Calculated properties

## ScAuCd (No. 189)
r2SCAN results
bulk modulus: 97 GPa

## TlPdCl3 (No. 63), transition: Néel
r²SCAN linear response, Monte Carlo results
Néel temperature by linear response: 283 K

## Li4CuF7 (F-43m)
r2SCAN results
volume: 11.5 Å³ per atom

## LiAlSn (No. 186)
PBE results
density: 3.84 g/cm³
energy above competing phases: 53 meV/atom
cohesive energy: 2.91 eV/atom
states at Fermi level: 0.067 per eV per atom

## TmCrTeO6 (No. 163)
r²SCAN+rVV10 results
shear modulus: 89 GPa
Young's modulus: 227 GPa

## Zr2Br3Cl (No. 11)
r²SCAN+rVV10 results
net moment: 0.00 μB per atom

## CsLi4Cl5 (P2/m)
PBE results
volume: 21.7 Å³ per atom

## Cs2TeI6 (No. 225)
r²SCANh results
calculated least direct gap: 2.31 eV
density: 4.58 g/cm³
measured: density 4.83 g/cm³ (K2PtCl6 type, calculated from X-ray cell, X-ray powder diffraction)

## Li2MgSiSe4 (No. 14)
r²SCAN+rVV10 results
energy of formation: -1.10 eV per atom

## Tm3Lu3AuBi2 (No. 189)
r²SCAN, harmonic results
lowest optical phonon at Γ (negative if imaginary) by r2SCAN: 58 cm⁻¹
highest phonon at Γ without the LO shift by r2SCAN: 130 cm⁻¹
lowest phonon among the waves that double the cell (negative if imaginary) by r2SCAN: -14 cm⁻¹
most imaginary phonon (negative, or 0 if there is none) by r2SCAN: -14 cm⁻¹
top of the phonon spectrum by r2SCAN: 144 cm⁻¹

## FeOsO4 (No. 30)
r²SCAN+U results
energy above competing phases: 10 meV/atom

## GdRh6Zn3 (P6/mmm)
r2SCAN results
volume: 16.0 Å³ per atom

## KAgBr3 (Pnma)
HSE06 results
calculated band gap: 0.00 eV

## LiCaNiH6 (No. 216), nonmagnetic calculation
r2SCAN results
density: 2.42 g/cm³
cohesive energy: 2.86 eV/atom
states at Fermi level: 0.161 per eV per atom

## Co3TeSe2 (No. 59)
r2SCAN results
density: 5.76 g/cm³
energy above competing phases: 93 meV/atom
cohesive energy: 3.74 eV/atom
states at Fermi level: 0.24 per eV per atom

## Cs5TlPo2S (No. 38)
HSE06 results
calculated band gap: 2.14 eV